DFT results

Ir_6 on O-terminated TiN(111), O filling every site of the next N layer, lowest-lying isomer found, unreacted with the support
functional: GGA-PBEsol
remark: the same calculation in r2SCAN+rVV10 missed its lab check; an idealized termination
formation energy per atom relative to the bulk metal: 3.00 eV
cluster binding energy per atom with respect to atoms in vacuum (> 0 if bound): 5.37 eV